Simulation summary

TaC [Fm-3m], Al migration by the interstitial mechanism | r²SCAN (remark: not checked against measurements) | activation energy for migration in three dimensions: 2.50 eV | highest saddle-point energy along the Al diffusion path relative to bulk Al: 10.60 eV
O vacancy near the interface of a HfO2 and SiO2 bilayer on Si(001), HfO2 outermost, 2.1 Å into the amorphous SiO2 from interface 2, the first interface of SiO2 with HfO2, at a site bonded to 2 Si | TASK (remark: one site in one model; shallow levels aren't counted) | single stable charge state over the full range of EF in the Si gap: 0.00 e